| Crystal | Symmetry | Case | Functional | Remark | Substitution energy [eV] |
|---|---|---|---|---|---|
| Au$_2$MgY | P6$_3$/mmc | substitutional lead on the magnesium site, 1 out of 8 | hybrid DFT (HSE06) | - | 0.58 |
| A15 Mo$_3$Si | - | substitutional chromium on the silicon site, 1 out of 8 | DFT (r2SCAN) | - | 2.03 |
| TaSi2 | P3212 | Fe substituting for Ta, 1 in 9 | DFT (PBEsol) | - | 1.56 |
| fergusonite LaNbO$_4$ | C2/c | substitutional ruthenium on the niobium site, 1 out of 4 | hybrid DFT (HSE06) | - | 7.80 |
| Nb$_3$Si$_2$ | P4/mbm | substitutional scandium on the niobium site (6-fold site), 1 out of 18 | vdW-DF2 | doubtful: it includes the strain energy of another functional's geometry | -0.69 |
| inverse trirutile O$_6$V$_2$W | - | substitutional gold on the tungsten site, 1 out of 4 | hybrid DFT (HSE06) | doubtful: the cell isn't fully relaxed | 8.50 |
| Au$_7$Pd | Fm$\bar{3}$m | substitutional nickel on the palladium site, 1 out of 4 | hybrid DFT (HSE06) | - | 1.10 |
| AsBeGeP | I2$_1$2$_1$2$_1$ | substitutional bismuth on the phosphorus site, 1 out of 16 | PET-OMat-S (machine-learned potential) | - | 1.61 |
| CoNi$_2$Zn | I4/mmm | substitutional platinum on the cobalt site, 1 out of 8 | r²SCAN+rVV10 | - | -0.46 |
| Ag$_2$MgS$_4$Ti | I$\bar{4}$ | substitutional phosphorus on the sulfur site, 1 out of 16 | SevenNet-0 (machine-learned potential) | - | 1.67 |
| V3Ni | Pm-3n | In substituting for Ni, 1 in 8 | DFT (PBEsol) | - | 1.71 |
| Al$_2$BiP | I$\bar{4}$2d | substitutional carbon on the phosphorus site, 1 out of 8 | hybrid DFT (HSE06) | doubtful: it includes the strain energy of another functional's geometry | 2.52 |
| MgGeP2 | I-42d | Y substituting for Mg, 1 in 8 | DFT (r2SCAN) | - | 0.28 |
| MgPb4S5 | C2/m | Sb substituting for Pb (site 1 of 2), 1 in 12 | hybrid DFT (HSE06) | - | 1.70 |
| SrCaGe | P31m | La substituting for Sr, 1 in 9 | BEEF-vdW | doubtful: it includes the strain energy of another functional's geometry | 0.17 |
| ordered NbAs$_{0.5}$P$_{0.5}$ | C2 | substitutional zirconium on the niobium site (site 3 of 5), 1 out of 16 | r²SCAN+D3(BJ)-ATM | doubtful | -0.30 |